Compound	System	Functional	Remark	¹⁷O quadrupole coupling constant (C_Q) [MHz]
amorphous InGaZnO₄	O atom (bonded to 1 In and 2 Zn; 2.14 Å from the defect) at interstitial H (charge +1; as a hydroxyl; nearest metals Zn at 2.5 Å, Ga at 2.5 Å, In at 2.6 Å, Zn at 2.6 Å and In at 2.9 Å)	HSE06 on r²SCAN geometries	such values missed their lab check; a learned potential made the glass; includes a lasting rearrangement of the glass	4.92